[DFT (PBEsol)] rutile TiO2 with 1 Sn for Ti in 8 formula units, (001) film at 0% biaxial strain, space group C2/m, the ideal rutile cell's axes a ≤ b (remark: not checked against measurements): lattice constant a = 4.623 Å, lattice constant b = 4.623 Å, lattice constant c = 2.974 Å, volume per formula unit = 31.77 Å³, largest deviation of a cell angle from 90° = 0.3 degrees